GGA-PBE gives TiNiAs (Pnma, no. 62) a shear modulus of 69 GPa and a Young's modulus of 181 GPa. r²SCAN gives MnPdP (P-62m) a shear modulus of 38 GPa and a Young's modulus of 103 GPa.